DFT results

Within PBEsol, ordered Rb0.4Na0.6N3 (space group P-1) is found to have a ΔHf of -0.2 eV atom⁻¹.
Within r2SCAN, K3NBr6 (space group C2/m) is found to have a ΔHf of -1.2 eV atom⁻¹.